Calculated properties

SrAuZnAs2 [I-4m2]
functional: DFT-HSE06
theoretical band gap: 0.0 eV